First-principles data

Calculations on a surface Al atom (bonded to 5 O, and to N of the adsorbate; 1.9 Å below the adsorbate-free surface's top heavy atom) beside intact adsorbed BuNH2 on amorphous Al2O3 surface at a coverage of 7.2 OH per nm² (adsorbed at an areal density of 0.90/nm²) with PBEsol ΔSCF on r2SCAN+rVV10 geometries (remark: one small patch, and a learned potential made the glass; the surface is metastable, as it has a lower form; its calibration, in a metal, may not carry over) yield a core-level Al 2p3/2 binding energy (from the vacuum level of the adsorbate-free surface, calibrated to one measured line) of 79.48 eV.
With r2SCAN+rVV10, we obtain for the reaction O-H* + Hf(NEtMe)4 → O-Hf(NEtMe)3* + HNEtMe (first ligand exchange) on monoclinic HfO2(001) with a bridging hydroxyl coverage of 7.6 OH/nm² (1.06 nm² supercell) a length of the new Hf-O bond in the product of 2.07 Å.